pristine α-Al2O3(0001), ordered monolayer of the amine C12H27N (R-NH2 → RNH2*, R = dodecyl), molecular coverage 3.41 nm⁻², 2 per periodic cell | r²SCAN+rVV10 on rev-vdW-DF2 geometries (remark: this kind of calculation missed its lab check; such changes were mostly too negative) | work function shift relative to the uncoated surface, from the vacuum potential step in the absence of band bending: -2.33 eV
bare Cu(111), ordered monolayer of the phosphonic acid C6H2F5O3P (R-PO(OH)2 → RPO3H* + ½ H2, R = pentafluorophenyl), 3.04 molecules per nm², 1 per cell | rev-vdW-DF2 (remark: this kind of calculation missed its lab check; such changes were mostly too negative) | overlayer-induced change in work function ΔW: -0.03 eV
Mo(110) (clean surface), ordered monolayer of the thiol C2H6S (R-SH → RS* + ½ H2, R = ethyl), molecular coverage 4.09 nm⁻², 2 per periodic cell | r²SCAN+rVV10 on rev-vdW-DF2 geometries (remark: this kind of calculation missed its lab check; such changes were mostly too negative) | overlayer-induced change in work function ΔW: -1.99 eV
pristine Cu2O(111), ordered monolayer of the carboxylic acid C12H22O2 (R-COOH → RCOO* + H*, R = undec-10-enyl, H* on a surface anion), molecular coverage 3.23 nm⁻², 1 per periodic cell | r²SCAN+rVV10 on rev-vdW-DF2 geometries (remark: this kind of calculation missed its lab check; such changes were mostly too negative; a non-stoichiometric surface may be more stable; protons moved, so the layer isn't quite the equation's product; includes a rearrangement of the surface) | work function shift relative to the uncoated surface, from the vacuum potential step in the absence of band bending: -1.14 eV
W(110) (clean surface), ordered monolayer of the thiol C12H26S (R-SH → RS* + ½ H2, R = dodecyl), molecular coverage 4.72 nm⁻², 1 per periodic cell | BEEF-vdW on rev-vdW-DF2 geometries (remark: this kind of calculation missed its lab check; such changes were mostly too negative) | overlayer-induced change in work function ΔW: -2.16 eV
adsorbate-free anatase TiO2(101), ordered monolayer of the sulfonic acid C18H38O3S (R-SO3H → RSO3* + H*, R = octadecyl, H* on a surface anion), molecular coverage 2.58 nm⁻², 1 per periodic cell | BEEF-vdW on rev-vdW-DF2 geometries (remark: this kind of calculation missed its lab check; such changes were mostly too negative) | work function shift relative to the uncoated surface, from the vacuum potential step in the absence of band bending: -0.07 eV
clean (-111) surface of monoclinic HfO2, ordered monolayer of the carboxylic acid C13H26O2 (R-COOH → RCOO* + H*, R = dodecyl, H* on a surface anion), molecular coverage 4.58 nm⁻², 2 per periodic cell | rev-vdW-DF2 (remark: this kind of calculation missed its lab check; such changes were mostly too negative) | work function shift relative to the uncoated surface, from the vacuum potential step in the absence of band bending: -1.53 eV
clean (001) surface of monoclinic WO3, ordered monolayer of the thiol C8H18S (R-SH → RS* + H*, R = octyl, H* on a surface anion), molecular coverage 1.84 nm⁻², 1 per periodic cell | rev-vdW-DF2 (remark: this kind of calculation missed its lab check; such changes were mostly too negative; protons moved, so the layer isn't quite the equation's product) | work function shift relative to the uncoated surface, from the vacuum potential step in the absence of band bending: -1.21 eV